First-principles data

Within rev-vdW-DF2 with spin-orbit coupling, a 5-layer stack of BN in Ab Ba Ac Ba Ab stacking (sites lettered from the bottom, anions in capitals) (remark: not checked against measurements) is found to have a conduction band minimum relative to the vacuum above (at M) of -1.760 eV, a share of the conduction band minimum on layer 1 from the bottom of 6 %, a share of the conduction band minimum on layer 2 from the bottom of 20 %, a share of the conduction band minimum on layer 3 from the bottom of 47 %, a share of the conduction band minimum on layer 4 from the bottom of 20 % and a share of the conduction band minimum on layer 5 from the bottom of 6 %.

Within rev-vdW-DF2 with spin-orbit coupling, a 5-layer stack of MoS2 in AbA CaC BcB CbC BcB stacking (sites lettered from the bottom, anions in capitals) (remark: not checked against measurements) is found to have a conduction band minimum relative to the vacuum above (at 0.53 of the way from Γ to K) of -4.592 eV, a share of the conduction band minimum on layer 1 from the bottom of 3 %, a share of the conduction band minimum on layer 2 from the bottom of 13 %, a share of the conduction band minimum on layer 3 from the bottom of 37 %, a share of the conduction band minimum on layer 4 from the bottom of 32 % and a share of the conduction band minimum on layer 5 from the bottom of 15 %.

Within rev-vdW-DF2 with spin-orbit coupling, 5-layer WS2 with AbA BaB AbA BaB AbA stacking (sites lettered from the bottom, anions in capitals) (remark: not checked against measurements) is found to have a conduction band minimum relative to the vacuum above (at 0.53 of the way from Γ to K) of -4.362 eV, a share of the conduction band minimum on layer 1 from the bottom of 6 %, a share of the conduction band minimum on layer 2 from the bottom of 33 %, a share of the conduction band minimum on layer 3 from the bottom of 21 %, a share of the conduction band minimum on layer 4 from the bottom of 33 % and a share of the conduction band minimum on layer 5 from the bottom of 6 %.

Within rev-vdW-DF2 with spin-orbit coupling, a 5-layer stack of WSe2 in AbA CaC BcB CaC AbA stacking (sites lettered from the bottom, anions in capitals) (remark: not checked against measurements) is found to have a conduction band minimum relative to the vacuum above (at 0.56 of the way from Γ to K) of -4.192 eV, a share of the conduction band minimum on layer 1 from the bottom of 6 %, a share of the conduction band minimum on layer 2 from the bottom of 23 %, a share of the conduction band minimum on layer 3 from the bottom of 42 %, a share of the conduction band minimum on layer 4 from the bottom of 23 % and a share of the conduction band minimum on layer 5 from the bottom of 6 %.